PBEsol run on amorphous SiO₂ with 4.1 OH/nm², band of the umbrella of CH3 bonded to O (mixed with the scissor of CH2 bonded to two C; 3 modes per cell) at the reacting site after the step O-H* + Si(nPr)(OMe)3 → O-Si(nPr)(OMe)2* + MeOH, cell covering 1.5 square nanometres (remark: not checked against measurements; one small patch, and a learned potential made the glass; the product may have lower forms; rough, from few k-points) finished: infrared intensity (per cell, summed over both in-plane directions) = 6.2 km/mol
r2SCAN+rVV10 run on (110) face of silicon with one hydrogen atom chemisorbed on each outermost atom, band of the Si-H stretch of SiH bonded to three Si (4 modes per cell) at the reacting site after the step Si-H* + MoO2Cl2 → Si-MoO2Cl* + HCl, cell covering 1.3 square nanometres (remark: not checked against measurements; this method's intensities are noisy on Si and Ge, and weak ones by twofold or more; the product may have lower forms) finished: infrared intensity (per cell, field normal to the surface) = 13 km/mol
PBEsol run on (0001) face of beta-Si₃N₄ carrying 6.0 NH₂ sites and 6.0 NH sites per nm², band of the umbrella of CH3 bonded to Si (3 modes per cell) at the reacting site after the step N-H* + SiMe3Cl → N-SiMe3* + HCl, cell covering 1.5 square nanometres (remark: not checked against measurements; the product may have lower forms) finished: infrared intensity (per cell, field normal to the surface) = 16 km/mol